Simulation summary

formula  system  functional  remark  effect of solute on work of separation, per solute atom, Rice-Wang (positive = cohesion-enhancing, negative = embrittling), ground-state solute site on either fracture surface [eV]
Nb at the Σ9 (114)[1-10] symmetric tilt grain boundary in bcc Mo  one solute atom per 0.84 nm²  DFT (PBEsol)  only its sign in r2SCAN was checked against measurements  0.35